DFT results

r²SCAN+D3(BJ)-ATM run on Ga2Sc4O [I4/mmm] finished: formation energy = -1.38 eV per atom
vdW-DF3-opt1 run on SnRh12Mo2Ge [I4/mmm] finished: formation energy = -0.28 eV per atom